The (11-20) surface of Al4N2PAs (P3m1) (7.0 Å film) was studied in hybrid DFT (HSE06) (remark: doubtful: it includes the strain energy of another functional's geometry), where its surface energy σ equals 0.3 J m-2.